First-principles data

Task: estimate the LAK ΔSCF on r2SCAN geometries result for a Zn atom (neighbours O at 1.91, 2.02, 2.06, 2.19 and 2.41 Å; nearest metal Ga at 2.79 Å) in low-density non-crystalline InGaZnO4 (mass density 5.53 g/cm³) (defect-free quenched configuration #1) (remark: not checked against measurements; a learned potential made the glass).
Answer: core-level Zn 2p binding-energy shift (relative to its element's mean in the defect-free film) 0.22 eV